Calculated properties

DFT (LDA) run on Ta2Au (Fmmm) finished: average volume per atom = 16.9 Å^3/atom